Formula  Symmetry  Functional  Formation energy [eV per atom]
MgNiGa4O8  R3m  r2SCAN+U  -2.18
Cu2 Te1 Y2  P-6m2  r²SCAN  -0.78
Au1 Ge8 Y4  Pmm2  r²SCAN  -0.62
Ca1 Mg1 P2 Se6  R3  r2SCAN+rVV10  -0.87
Mg1 Pd1 Pt1  Pnma  r²SCAN  -0.60
Li4Pa3HfSe8  R-3m  r²SCAN  -1.48
K3TcO3  Cmcm  r²SCAN  -1.55
Al3 Si2 Y3 Zn1  P-62m  r²SCAN  -0.64
Cr2 O7 Zn2  Cm  r2SCAN+U  -1.74
NaBiGeCl6  P42nm  r2SCAN+rVV10  -1.31
Ga3 Ni1 Zr3  C2/m  r²SCAN  -0.67
Cl1 Er2 H2 I3  P3m1  r2SCAN+rVV10  -1.54
Nb2 Pt9 Zn1  P4/mmm  r²SCAN  -0.62
Cr1 Li4 O12 Po2 W1  P1  r²SCAN  -1.81
Ag1 Br6 Ir1  C2/m  r2SCAN+rVV10  -0.24
Ti6CuBi2  P-62m  r²SCAN  -0.17